First-principles data

- CaIn2As2 (#194): r²SCAN+rVV10 energy of formation -0.77 eV per atom
- SrBiCuS3 (#59): r²SCAN energy of formation -1.01 eV per atom
- Hf4CoP (P4/nbm): r²SCAN density 12.44 g/cm³, energy above competing phases 73 meV/atom, cohesive energy 6.23 eV/atom, states at Fermi level 0.86 per eV per atom
- Ba2SbBr (Fm-3m): r²SCAN+rVV10 net moment 0.00 μB per atom
- KNiSnO4 (#3): r²SCAN energy of formation -1.58 eV per atom
- KTlPbO2 (C2/m): r²SCAN+rVV10 theoretical least direct gap 1.82 eV
- BaBeSn2S6 (#1): r²SCAN+rVV10 energy of formation -1.03 eV per atom
- Li3Sc3C2Cl4 (P-3m1): r²SCAN energy of formation -1.62 eV per atom
- Rb2Ti2O5 (R32): r²SCAN density 2.96 g/cm³, cohesive energy 5.64 eV/atom
- Bi2PtO2Br4 (#12): r²SCAN+rVV10 theoretical least direct gap 1.44 eV
- CsBi2CuS4 (#36): r²SCAN+rVV10 net moment 0.00 μB per atom
- LiUOsO6 (#163): r²SCAN+U volume 11.5 Å³ per atom